Computed values

HSE06 hybrid DFT gives Sn2Pb2SSe3 (P3m1) (at 3 GPa) a computed band gap Eg of 0.93 eV.
r2SCAN meta-GGA gives V2Cu (P-3m1) a computed band gap Eg of 0.00 eV.
HSE06+D3 predicts that monoclinic ZrTeSe₄ (C2/m) (biaxial ε∥ = -3%, (100) plane) has a computed band gap Eg of 0.86 eV.
BEEF-vdW predicts that tetragonal Sr₂OPo (P4/nmm) has a computed band gap Eg of 2.00 eV.
r2SCAN-L gives TiCu4Cd (F-43m) a computed band gap Eg of 0.00 eV.
HSEsol+SOC gives monoclinic Y₄CoIrPd (P2/m) a computed band gap Eg of 0.00 eV.
HSE06 hybrid DFT predicts that HfVS3Se (Pm) (remark: doubtful) has a computed band gap Eg of 0.22 eV.
GFN1-xTB (tight binding) predicts that trigonal Pt₃ZrTeSe₇ (P3m1) (under 1 GPa) (remark: doubtful: it relaxed to a cell whose proportions differ from the given one's by over 8%) has a computed band gap Eg of 0.00 eV.
GGA-PBEsol predicts that monoclinic Ca₂ZnNSb (P2₁/m) (biaxial ε∥ = +1%, (100) plane) has a computed band gap Eg of 0.19 eV.
HSE06 hybrid DFT predicts that BeCdZnSe3 (Imm2) (-1.2% uniaxial strain along [010]) has a computed band gap Eg of 2.38 eV.
HSE06 hybrid DFT predicts that Mg6GeO8 (Fm-3m) (+0.8% biaxial strain in the (001) plane) has a computed band gap Eg of 6.14 eV.
rVV10 gives monoclinic NiSb₂Se₆ (C2/m) a computed band gap Eg of 0.00 eV.
r2SCAN0 predicts that triclinic ordered BaSn₀.₂₅Ge₀.₇₅O₃ (P1) (biaxial ε∥ = -2%, (001) plane) has a computed band gap Eg of 5.74 eV.
HSE06 hybrid DFT predicts that ZnTe (P6422) (-3% biaxial strain in the (10-10) plane, other dimensions held) has a computed band gap Eg of 1.45 eV. Experiment gives unstrained ZnTe (F-43m) a band gap of 2.26 eV (298 K).
HSE06 hybrid DFT gives rhombohedral NbSb₆O₁₂ (R-3) a computed band gap Eg of 0.00 eV.
HSE06 hybrid DFT gives CrSi2-type TaGe₂ a computed band gap Eg of 0.00 eV. When it is measured, the band gap is 0 eV (C40, a metal, no gap).